Computed values

nickel monosilicide in Pnma, unsupported (010) film with a thickness of 1.84 nm, made, 11-layer slab by RPBE on rescaled r²SCAN geometries (remark: this method missed its lab check on elements' work functions) => Φ 4.65 eV
an isolated pair of neutral Ca and Co atoms, lowest electronic state found, spin-unrestricted by scalar-relativistic r²SCAN => total spin squared ⟨S²⟩ at an interatomic distance of 1.8 Å 0.91, total spin squared ⟨S²⟩ at an interatomic distance of 2 Å 1.00
In/Cu(111) (single adatom) by transition-state theory on PBEsol with r²SCAN+rVV10's prefactor (remark: the same calculation in r2SCAN+rVV10 missed its lab check on barriers; only a scale, as the barrier is under 3 kT) => hopping rate per path in the easiest direction at 25 °C 2.4e+11 s⁻¹, hopping rate per path in the easiest direction at 100 °C 3.1e+11 s⁻¹, hopping rate per path in the easiest direction at 250 °C 4.1e+11 s⁻¹, hopping rate per path in the easiest direction at 400 °C 4.8e+11 s⁻¹
hydrogenated amorphous silicon carbide (SiC:H) with 42% H (modelled as Si40C44H60), one H2 molecule by r²SCAN on r²SCAN+rVV10 geometries (remark: not checked against measurements; the glass is a bond-switching model) => permeation energy barrier ΔE_perm (top of the easiest pathway through the glass, with the free gas as zero), median value for 5 cells 0.85 eV, median E_a for diffusion (highest transition state on the easiest route through the glass vs. the most stable site, n = 5 cells) 0.85 eV
amorphous InGaZnO4, O atom (neighbours Ga at 1.82 Å (which has 4 O), Zn at 1.92 Å (3 O), Zn at 2.11 Å (6 O), Zn at 2.14 Å (5 O); 5.15 Å from the defect) at an O vacancy holding one H (charge 0; as H on metal; the missing O was bonded to 3 In and 1 Ga; nearest metals Ga at 1.7 Å, In at 2.0 Å, In at 2.3 Å, In at 2.5 Å and Ga at 3.4 Å) by LAK on r²SCAN geometries (remark: not checked against measurements; a learned potential made the glass; this form is never the stable one in HSE06) => isotropic ¹⁷O hyperfine constant a_iso -48.2 MHz, ¹⁷O HFC tensor principal value of least magnitude -37.2 MHz, ¹⁷O hyperfine coupling A_yy (intermediate-magnitude principal value) -37.3 MHz, ¹⁷O hyperfine tensor eigenvalue of greatest magnitude -70.0 MHz
amorphous In-Ga-Zn oxide (In:Ga:Zn = 2:1:1), Zn atom (neighbours O at 1.92, 1.98, 1.99 and 2.06 Å; nearest metal Zn at 2.71 Å), defect-free, quenched sample 6 by r²SCAN ΔSCF (remark: not checked against measurements; a learned potential made the glass) => E_B(Zn 2p) − ⟨E_B(Zn 2p, defect-free film)⟩ -0.02 eV
bare Ru(0001) facet, reaction InMe3 → InMe2* + Me* (dissociative adsorption), 1.01 nm² slab cell by rev-vdW-DF2//r²SCAN+rVV10 (remark: not checked against measurements) => reaction energy relative to the separated reactants -2.57 eV, reaction energy ΔE, separated reactants → product, at the most favorable site found -2.67 eV
Ir(111), with a quarter layer of O in fcc hollows (2×2), C atom (bonded to H and 2 C; one of 4 alike) of intact adsorbed benzotriazole, coverage 0.98 per nm² by r²SCAN ΔSCF on r²SCAN+rVV10 geometries (remark: its lab check passed, but had no case like this; a charge-transfer final state, so the main line may lie higher) => Fermi-referenced C 1s XPS binding energy calibrated to a single measured peak 284.39 eV